DFT results

Within r2SCAN, TiV2Mo(110) (#225) (8.6 Å film) is found to have a density of electronic states g(E) within roughly 0.2 eV on either side of the Fermi level of 1.603 states/eV per atom.